DFT results

In1 Se1, 2D slab by LDA → ionisation energy 6.11 eV
Cd1 O4 Sn3, 2D slab, with the lattice vectors of MgSn3O4 by PBEsol (remark: doubtful) → ionisation energy 5.40 eV
Ge1 O4 Sn3, 2D slab by HSE06@PBE → ionisation energy 5.88 eV
Bi1 Cl1 Te1, 2D slab, uniaxial strain of -0.8% parallel to the shortest primitive vector by PBE+D3 (remark: doubtful) → ionisation energy 5.97 eV
Bi1 S1 Sb1 Te2, 2D slab, strained +1% along both in-plane axes by PBE → ionisation energy 5.29 eV
Bi1 Sb1 Sn1 Te4, 2D slab, uniaxially strained in-plane by +3%, normal to a shortest lattice vector, remaining dimensions unchanged by HSE06@PBE → ionisation energy 5.29 eV
Ge1 S2 Se2 Sn1, 2D slab, strained -1.2% along both in-plane axes by PBEsol → ionisation energy 5.65 eV
Br2 Hf1 N2 Zr1, 2D slab, in-plane uniaxial ε = +6%, ⊥ shortest lattice translation by PBE (remark: doubtful) → ionisation energy 6.18 eV
MoSSe, sheet by HSE06@PBE (remark: doubtful) → ionisation energy 6.16 eV
Bi1 Sb3 Te6, 2D slab, strained +0.5% along both in-plane axes by LAK → ionisation energy 5.00 eV
In6 S1 Se5, 2D slab, strained +1% along both in-plane axes by MS2 → ionisation energy 6.10 eV
SnO, sheet by PBE+D3 → ionisation energy 5.28 eV